Calculated properties

At the GGA-PBEsol level, Co4NiCu5 (space group P3m1) shows a net magnetic moment of 0.70 μB/atom.